Calculated properties

| Compound | Space group | Case | Functional | Remark | Result | lab value |
|---|---|---|---|---|---|---|
| NbRuS4 | C2/m | - | r2SCAN+rVV10 | the magnetic order is undecided | maximum magnetic moment on an individual atom 0.56 μ_B; spontaneous magnetization 0.00 T; magnitude of the spin polarization at the Fermi level 0.00 %; energy advantage of parallel spin alignment over the best alternative arrangement -1 meV per magnetic atom | - |
| Ni7Fe2Si3O16 | R3m, rhombohedral | - | r²SCAN | - | maximum magnetic moment on an individual atom 3.79 μ_B; spontaneous magnetization 0.00 T; energy advantage of parallel spin alignment over the best alternative arrangement -105 meV per magnetic atom | - |
| Ta2MnB2 | P4/mbm | - | r²SCAN | - | magnetic moment per atom 0.00 Bohr magnetons per atom | - |
| HfMoO5 (hafnium molybdenum oxide) | P-1, triclinic | - | r2SCAN+rVV10 | - | volume per atom 12.0 Å3/atom | - |
| ZrO(NO3)2 | R-3, rhombohedral | - | r2SCAN+rVV10 | - | mass per unit volume 2.72 g/cc; signed distance to the hull of all other phases (positive above) 56 meV per atom; cohesive energy (E_coh) 4.81 eV atom⁻¹ | - |
| A15 Nb3Al (111) surface | Pm-3n, cubic | - | r²SCAN | - | surface formation energy 2.16 J/m2 | - |
| GaSi (gallium silicide) | C222_1, orthorhombic | - | r²SCAN | - | mass per unit volume 4.05 g/cc; signed distance to the hull of all other phases (positive above) 46 meV per atom; cohesive energy (E_coh) 3.71 eV atom⁻¹; density of states at the Fermi energy 0.15 per eV per atom | - |
| Li5N | C2/m | no spin | r²SCAN | - | mass per unit volume 0.98 g/cc; cohesive energy (E_coh) 2.34 eV atom⁻¹; density of states at the Fermi energy 0.11 per eV per atom | - |
| LiGaS2 (lithium gallium sulfide) | I-42d, tetragonal | (101) face | r²SCAN | - | surface formation energy 0.62 J/m2 | - |
| Sn2Sb2O5 | P2/m, monoclinic | - | r2SCAN+rVV10 | - | volume per atom 15.5 Å3/atom | - |
| PtSc2S4 | P4/ncc | - | r2SCAN+rVV10 | - | enthalpy of formation -1.64 eV atom⁻¹ | - |
| Ta3AgSi | P21/m | - | r²SCAN | - | enthalpy of formation -0.30 eV atom⁻¹ | - |
| In4Si (indium silicide) | P2_1/m, monoclinic | - | r²SCAN | - | magnetic moment per atom 0.00 Bohr magnetons per atom | - |
| Mg3ZrO5 (magnesium zirconium oxide) | Pc, monoclinic | - | r2SCAN+rVV10 | - | mass per unit volume 4.32 g/cc; signed distance to the hull of all other phases (positive above) 42 meV per atom; cohesive energy (E_coh) 6.09 eV atom⁻¹ | - |
| Al2SiO5 | C2/c, monoclinic | - | r²SCAN | - | enthalpy of formation -3.12 eV atom⁻¹ | Al2SiO5 (sillimanite, Pnma): formation enthalpy -619.8 kcal/mol (298 K) |
| Th2MnCoC2H2 | P42/mnm | double counting: fixed, bands: r2scan, kelvin: 600 | r2SCAN+DMFT at 600 K with a fixed double counting, paramagnetic | - | paramagnetic DMFT band gap 0.0 eV; largest screened local moment along one axis from paramagnetic DMFT 0.55 μ_B; largest instantaneous local magnetic moment along one axis from DMFT 1.96 μ_B | - |
| Sn3S4 (tin sulfide) | C2/m, monoclinic | - | r2SCAN+rVV10 | - | mass per unit volume 4.75 g/cc; signed distance to the hull of all other phases (positive above) 90 meV per atom; cohesive energy (E_coh) 3.68 eV atom⁻¹ | - |
| CuCd2O3 (copper cadmium oxide) | Immm, orthorhombic | - | r2SCAN+U | - | volume per atom 12.0 Å3/atom | - |
| MoFeGe (molybdenum iron germanide) | F-43m, cubic | (100) face, no spin | r2SCAN+rVV10 | - | surface formation energy 3.35 J/m2 | - |
| AuTaSbS5 | P-1, triclinic | - | r2SCAN+rVV10 | - | computed energy gap 0.38 eV | - |
| BiFeSiO5 | C2/c, monoclinic | - | HSE | - | enthalpy of formation -1.97 eV atom⁻¹ | - |
| CaAl3P3 | R3m | - | r²SCAN | - | magnetic moment per atom 0.00 Bohr magnetons per atom | - |
| Fr3OI | Pm-3m | (211) surface | r²SCAN | - | surface formation energy 0.11 J/m2 | - |
| MgHfMn2 | P1 | - | r²SCAN | - | enthalpy of formation -0.10 eV atom⁻¹ | - |
| MgAl2Se4 (magnesium aluminum selenide) | R-3m, rhombohedral | - | r2SCAN+rVV10 | - | volume per atom 24.0 Å3/atom | - |
| Pt3AlO2 | R-3m | - | r²SCAN | the magnetic order is undecided | maximum magnetic moment on an individual atom 0.46 μ_B; spontaneous magnetization 0.17 T; magnitude of the spin polarization at the Fermi level 25 %; energy advantage of parallel spin alignment over the best alternative arrangement 0.0 meV per magnetic atom | - |
| VO(AsO4) | Pnma, orthorhombic | - | the RPA on two polymorphs | - | RPA correction to the energy relative to the starting structure 0.0 meV per atom; ΔE_RPA relative to the initial structure 0.0 meV per atom | - |
| Ba3N2 (barium nitride) | C2/m, monoclinic | - | r²SCAN | - | mass per unit volume 4.56 g/cc; cohesive energy (E_coh) 3.73 eV atom⁻¹; density of states at the Fermi energy 0.478 per eV per atom | Ba3N2 (phase not stated): density 4.78 g/cm³ (298 K) |
| Rh2OS2 | P2_1/m, monoclinic | - | r2SCAN+rVV10 | - | magnetic moment per atom 0.00 Bohr magnetons per atom | - |
| Fe-Ga-Al compound FeGa2Al | P4_2nm, tetragonal | - | r²SCAN | - | volume per atom 15.4 Å3/atom | - |
| Ba2GaO3 | P21 | - | r²SCAN | - | mass per unit volume 5.45 g/cc; cohesive energy (E_coh) 5.07 eV atom⁻¹ | - |
| CuBiSb2 | P-3m1 | - | r2SCAN+rVV10 | - | mass per unit volume 8.46 g/cc; signed distance to the hull of all other phases (positive above) 134 meV per atom; cohesive energy (E_coh) 2.94 eV atom⁻¹; density of states at the Fermi energy 0.43 per eV per atom | - |